| Formula | Symmetry | Case | Functional | Remark | Result |
|---|---|---|---|---|---|
| Co3GeSi | Cmcm | ferromagnetic | WC | - | net magnetic moment μ 0.23 μB/atom |
| Mn13Fe3 | Amm2 | - | PBEsol | doubtful | lattice constant a 7.006 angstrom; cell length b 6.873 angstrom; unit-cell parameter c 7.007 angstrom; mass per unit volume 8.680 g/cm3; average nearest-neighbor distance ⟨dNN⟩ 2.436 angstrom |
| Pd5In | Cmmm | - | HSE06 | - | density of states within about 0.2 eV of the Fermi energy 0.486 states/eV per atom |
| MgCdRh8Zn4Si2 | I4/mmm | +4.5% shear deformation between [001] and [100] | PBEsol | - | density of states within about 0.4 eV of the Fermi energy 0.346 states/eV per atom; E(ε) − E(0) 9.100 meV atom⁻¹; shearing stress 4.819 GPa |
| Li2CdSTe | P3m1 | +4.5% biaxial strain parallel to (0001) | WC | - | harmonic mean of the directional hole effective masses 0.343 m₀; E(ε) − E(0) 18.11 meV atom⁻¹; average of the two in-plane principal stresses (tension taken as positive) 2.861 GPa |
| NiAl4 | I4/m | -1.2% biaxial strain parallel to (001) | r²SCAN | - | cell volume per atom 14.0 A^3/atom |
| C5H5ClIN | P21/m | under uniaxial strain of -0.75% in the [001] direction | evGW0@PBEsol | - | computed smallest direct gap 4.908 eV |
| CoPt5Si3 | I-4m2 | - | HSE06 | - | computed band gap Eg 0.00 eV |
| LaCrC2 | Amm2 | under 2 GPa | PBEsol | - | mean Fermi velocity ⟨vF⟩ 2.253 10⁵ m/s; spin polarisation near the Fermi level 2.52 %; maximum local spin moment 1.396 μB; spin-orbit-induced magnetic anisotropy energy (positive for an easy axis) -0.028 meV atom⁻¹; E_MCA/V (easy axis positive) -0.325 MJ/m³; atomic orbital magnetic moment (most magnetic element) -0.009 μB |
| FePtPdCu | F-43m | - | EAM (force field) | - | frequency of the lowest Γ-point optical mode (negative values denote imaginary frequencies) 140.1 cm-1 |
| LaYO3 (lanthanum yttriate) | Imma | +1% biaxial strain parallel to (100) | PET-OMat-S (machine-learned potential) | - | cell volume per atom 15.9 A^3/atom |
| Ga7P3As4 | R3m | - | r²SCAN | - | harmonic mean of the directional hole effective masses 0.194 m₀ |
| InB3NP3 | Pm | under 6 GPa | SOGGA | doubtful | n(589 nm) 3.501; k (589 nm) 2.083 |
| IrGa4Al | I4/mcm | -2.4% biaxial strain parallel to (001) | HSE06 | - | computed band gap Eg 0.00 eV |
| Ba2SrRuS6 | R-3 | - | TM | - | density of states within about 0.2 eV of the Fermi energy 0.750 states/eV per atom; spin polarisation near the Fermi level -20.45 %; maximum local spin moment 1.570 μB |
| Cu7Sn3 | C2/m | +3% uniaxial strain along [001], other dimensions held | HSE06 | - | computed band gap Eg 0.00 eV |
| TiZrBi | P4/nmm | - | PBEsol | - | frequency of the lowest Γ-point optical mode (negative values denote imaginary frequencies) 30.74 cm-1 |
| tetragonal palladium difluoride | - | input structure in space group 58, Pnnm | r²SCAN | - | density of states within about 0.2 eV of the Fermi energy 0.853 states/eV per atom; energy relative to the rutile phase -0.010 meV atom⁻¹ |
| LiLa2AgO2S2 | P-4m2 | - | HSE06 | - | computed smallest direct gap 3.373 eV |
| Hg2Cd3S4Te | R3m | +0.75% biaxial strain parallel to (10-10) | r²SCAN | - | lattice constant a 4.242 angstrom; unit-cell parameter c 52.73 angstrom; mass per unit volume 5.979 g/cm3; average nearest-neighbor distance ⟨dNN⟩ 2.582 angstrom; shortest Hg–neighbor distance in the first coordination shell 2.546 angstrom; maximum first-shell bond length around mercury 2.847 angstrom |
| Rh7Sn3 | C2/m | - | r²SCAN | - | lattice constant a 14.27 angstrom; cell length b 4.047 angstrom; unit-cell parameter c 5.578 angstrom; mass per unit volume 11.52 g/cm3; average nearest-neighbor distance ⟨dNN⟩ 2.701 angstrom; lattice parameter β (conventional cell) 105.6 deg |
| HfPt3Si4 | Pm | on the lattice of HfNi3Si4 | SOGGA | - | density of states within about 0.2 eV of the Fermi energy 0.269 states/eV per atom |
| MgScPt2Ga2 | P-3m1 | - | PET-MAD-S 1.6 (machine-learned potential) | - | cell volume per atom 16.6 A^3/atom |
| ZrMo2O8 (zirconium(IV) molybdate) | P-3m1 | under uniaxial strain of +2% in the [11-20] direction | r2SCAN+rVV10 | doubtful: the cells may differ in a second way, such as a distortion that only some of them made, so their differences needn't come from the stated change | computed band gap Eg 3.27 eV |
| VPd3 | Pm-3m | +4.5% uniaxial strain along [001] | BEEF-vdW | - | density of states within about 0.2 eV of the Fermi energy 1.273 states/eV per atom; mean Fermi velocity ⟨vF⟩ 2.163 10⁵ m/s; spin polarisation near the Fermi level 80.00 %; maximum local spin moment 1.560 μB; E(ε) − E(0) 12.49 meV atom⁻¹; uniaxial stress (tension positive) 5.997 GPa |
| HfCoGe | Pnma | +4.5% biaxial strain in the (010) plane | PBEsol | - | density of states within about 0.4 eV of the Fermi energy 0.757 states/eV per atom; E(ε) − E(0) 43.86 meV atom⁻¹; average of the two in-plane principal stresses (tension taken as positive) 9.730 GPa |
| Y3AgPd2Si2Ge | Amm2 | under uniaxial strain of +3% in the [100] direction | r²SCAN | - | cell volume per atom 19.5 A^3/atom |
| Na2VS2F | C2/m | under 4 GPa | HSE06 | doubtful | computed band gap Eg 1.61 eV |
| Sr2Fe3O5 | Immm | - | PBEsol | - | net magnetic moment μ 1.06 μB/atom |
| Ag5InF8 | C2/m | - | HSE06 | - | formation energy -1.54 eV per atom |
| MgBeSnPbAs4 | P1 | - | HSE06 | doubtful: it includes the strain energy of another functional's geometry | energy relative to the ordered I-4 structure -6.063 meV atom⁻¹ |
| AgBC4N4 | P-43m | +1.6% biaxial strain in the (001) plane, other dimensions held | PET-OMat-S (machine-learned potential) | - | E(ε) − E(0) 2.027 meV atom⁻¹; average of the two in-plane principal stresses (tension taken as positive) 1.021 GPa |